{"formula": "tetragonal YAg2P2 (yttrium silver phosphide)", "sg": "I4/mmm, #139", "xc": "r²SCAN", "average volume per atom [Å³/atom]": 18.6}
{"formula": "cubic intermetallic InCuNiSn", "sg": "F-43m, #216", "case": "on the lattice of AuCuNiSn", "xc": "r2SCAN+rVV10", "net spin moment [μB per atom]": 0.00}
{"formula": "rhombohedral VTaC2 (vanadium tantalum carbide)", "sg": "R-3m, #166", "xc": "MACE-MPA-0 (machine-learned potential)", "ΔH_f [eV/atom]": -0.53}
{"formula": "MgZn3O4", "sg": "Pm", "xc": "GLLB-SC", "direction-averaged hole mass m_h (harmonic mean) [m₀]": 0.937}